Computed values

r²SCAN+U gives beta'-Mo9O26(010) an adsorption energy of H on an anion of -0.94 eV. r2SCAN predicts that MgPdTe in Pnma has a bulk modulus of 61 GPa. r²SCAN+U gives BiCo8O4(PO4)3F4 in No. 1 a largest atomic moment of 2.62 μB, a magnetisation of 0.00 T and a lead of parallel spins over the best other order of -11 meV per magnetic atom. r2SCAN predicts that Ba3Rh4Sn4 in No. 217 has a shear modulus of 34 GPa and a Young's modulus of 88 GPa. r2SCAN gives CuAlOS in No. 129 a density of 4.06 g/cm³, an energy above competing phases of 177 meV/atom and a cohesive energy of 4.90 eV/atom. r2SCAN gives Mg15TaSi16O48 in No. 8 a shear modulus of 106 GPa and a Young's modulus of 274 GPa. HSE06 predicts that AgCuZnSiTe4 in I-4 has a computed band gap of 0.99 eV. r2SCAN predicts that CaRhAs2 in No. 62 has a bulk modulus of 69 GPa. r²SCAN+rVV10 predicts that ThSi2-type YSi2(107) has a work function of 3.93 eV. In the lab, YSi2 (phase not stated) shows a work function of 3.26 eV. r2SCAN predicts that Ge7F16 in No. 9 has a net moment of 0.00 μB/atom. r²SCAN+rVV10 predicts that TiVSe4 in No. 10 has a largest atomic moment of 1.32 μB, a magnetisation of 0.11 T, a size of the spin polarisation at Fermi level of 59 % and a lead of parallel spins over the best other order of 5 meV per magnetic atom. r2SCAN gives CaAgAsO4 in No. 63 a computed band gap of 1.91 eV. HSE06 gives Li32Ta31VO64 in P-6m2 a computed band gap of 2.34 eV. r2SCAN predicts that RaCa7Zr12O32 in No. 8 has a shear modulus of 48 GPa and a Young's modulus of 127 GPa. r2SCAN gives La3Rh4P4(001) in No. 71 a work function of 2.13 eV. r2SCAN gives Ba3Pt2Sb3 in No. 189 a shear modulus of 15 GPa and a Young's modulus of 40 GPa. r2SCAN gives a C(i) center in TiV2C2 in No. 71 a binding energy of one added C atom of 0.94 eV, a volume that one added C atom takes up of -0.5 Å³ and a change of the cell's net moment with one C atom added of 0.00 μB. r2SCAN predicts that HoGeSi in No. 63 has a bulk modulus of 85 GPa. r2SCAN predicts that Ag2ZnSiTeS3 in No. 8 has a shear modulus of 19 GPa and a Young's modulus of 53 GPa. r²SCAN+rVV10 gives MgGeSb2 in No. 122 a bulk modulus of 46 GPa. BEEF-vdW, on RPBE's structures predicts that β-ZrSi(111) has an adsorption energy of O by BEEF-vdW of -1.68 eV. RPA, on RPBE's structures gives Pt2HfSi(111) in No. 63 (sites: 2) an adsorption energy of CO in the RPA of -1.06 eV. r2SCAN predicts that Ce2Ru3Ir3B4 in No. 191 has an energy of formation of -0.69 eV/atom. r2SCAN gives Zn3Ta2O8 in No. 15 a shear modulus of 46 GPa and a Young's modulus of 123 GPa.